Simulation summary

crystal	symmetry	system	theory	remark	E_form [eV]	lab value
C14 HfAl2	P63/mmc	neutral Hf vacancy, 36-atom cell, Al-rich	DFT-r2SCAN	-	1.5	-
Ge3N4	P31c	neutral N vacancy (site 1 of 4), 28-atom cell, N-rich	MACE-MPA-0 (machine-learned potential)	-	1.9	-
C1 N3 Nb3 Si1 Zr2	Cm	neutral V_Nb (6-fold site), pure-element reservoirs, 30-atom supercell	DFT-r2SCAN	-	1.7	-
Au1 Cu1 Ni4 Sn2	R3̄m	neutral V_Au, pure-element reservoirs, 32-atom supercell	MACE-MPA-0 (machine-learned potential)	-	0.8	-
GeSi7	P-43m	neutral Si vacancy (next to 1 Ge and 3 Si), 32-atom cell, Ge-rich	DFT-PBE	-	3.5	-
Al1 As5 In4	Cm	neutral V_In (site 2 of 4), pure-element reservoirs, 30-atom supercell	DFT-PBE	doubtful	3.1	-
W4S3Se5	P3m1	neutral W vacancy (site 1 of 4), 36-atom cell, from the pure elements	MACE-MPA-0+D3(BJ) (machine-learned potential)	-	3.7	-
Hf1 O8 Ti2 Zr1	P2	neutral Zr_Ti (site 2 of 2), pure-element reservoirs, 24-atom supercell	DFT-r2SCAN	-	-1.2	-
Bi1 Na1	P4/mmm	neutral Na_Bi, 32-atom simulation cell, Bi-rich chemical potentials	r2SCAN+D3(BJ)	doubtful: it includes the strain energy of another functional's geometry	1.0	-
C1 Ge2 Si1	P3m1	neutral Ge_C, pure-element reservoirs, 36-atom supercell	PET-OMat-S (machine-learned potential)	-	-1.5	-
Al2O3	R-3	neutral Al vacancy (site 1 of 3), 40-atom cell, Al-rich	DFT-r2SCAN	-	13.3	-
Ge2 Hf1 O8 Sn1	C222	neutral Sn_Ge, pure-element reservoirs, 36-atom supercell	DFT-PBEsol	doubtful: it includes the strain energy of another functional's geometry	-0.3	-
LuYTa2O8	P2	neutral Ta vacancy (site 2 of 2), 24-atom cell, from the pure elements	SevenNet-l3i5 (machine-learned potential)	-	15.1	-
lithium (Li)	Im3̄m	neutral V_Li, pure-element reservoirs, 54-atom supercell	DFT-PBEsol	-	0.6	Li (bcc, Im-3m): vacancy formation energy 0.48 eV
As1 Cd2 P3	C2	neutral Cuᵢ, pure-element reservoirs, 24-atom supercell	DFT-r2SCAN	doubtful: it includes the strain energy of another functional's geometry	1.3	-
Sc2InAl3N6	Amm2	neutral N vacancy (site 5 of 6), 24-atom cell, from the pure elements	revPBE	doubtful: it includes the strain energy of another functional's geometry	2.3	-
GaAlP2	R3m	neutral Ga-on-Al antisite, 28-atom cell, from the pure elements	DFT-r2SCAN	-	0.1	-
alpha-tungsten diphosphide	-	neutral V_W, 36-atom simulation cell, P-rich chemical potentials	DFT-r2SCAN	-	1.6	-
Ge5 Si1	Imm2	neutral Siᵢ, Ge-rich chemical potentials, 54 atoms per supercell, biaxial ε_∥ = -0.75% in (001)	WC	doubtful: it includes the strain energy of another functional's geometry	3.4	-
Sr4MgZnN4	Cmmm	neutral Sr vacancy (site 2 of 2), 30-atom cell, from the pure elements	DFT (LDA)	doubtful: it includes the strain energy of another functional's geometry	5.7	-
rocksalt barium telluride	-	neutral Hᵢ, 32-atom simulation cell, Te-rich chemical potentials	DFT-r2SCAN	doubtful: it includes the strain energy of another functional's geometry	1.7	-
FePdNi2	P4/mmm	neutral Ni-on-Fe antisite, 32-atom cell, from the pure elements	DFT-PBEsol	-	0.4	-
Ga1 Nb4 Se8	F4̄3m	neutral V_Se (4-fold site), pure-element reservoirs, 26-atom supercell	PET-OMAD-S (machine-learned potential)	-	3.0	-
Li1 Na1 O4 Y2	P2₁	neutral V_O (site 1 of 4), pure-element reservoirs, 32-atom supercell	DFT-PBEsol	-	6.6	-
CdO	Fm-3m	neutral H interstitial, 32-atom cell, Cd-rich	DFT-r2SCAN	doubtful: it includes the strain energy of another functional's geometry	0.3	-
Hg1 Mg1 S2	P4̄m2	neutral V_S, pure-element reservoirs, 32-atom supercell	PET-MAD-S 1.6 (machine-learned potential)	-	2.3	-
Be12 Ti1	C2/m	neutral V_Be (12-fold site), 26-atom simulation cell, Ti-rich chemical potentials	DFT-PBEsol	-	1.5	-
C2 Cr1 Ti1	R3̄m	neutral Ti_Cr, pure-element reservoirs, 28-atom supercell	r2SCAN+rVV10	-	-2.2	-
La1 Si4 Ti3	Pm	neutral V_Si (site 3 of 4), pure-element reservoirs, 32-atom supercell	PET-OMat-S (machine-learned potential)	-	2.7	-
beta-manganese dioxide	-	neutral V_Mn, 24-atom simulation cell, O-rich chemical potentials	DFT (LDA)	doubtful: it includes the strain energy of another functional's geometry	1.8	-
I6 Pb2 Sn1	P3̄m1	neutral V_Sn, pure-element reservoirs, 36-atom supercell	PET-OMat-S+D3(BJ) (machine-learned potential)	-	2.2	-
S3 Sb4 Te3	-	neutral S_Te (site 1 of 3) in a sheet, pure-element reservoirs, 20-atom supercell	DFT-PBE	-	-0.4	-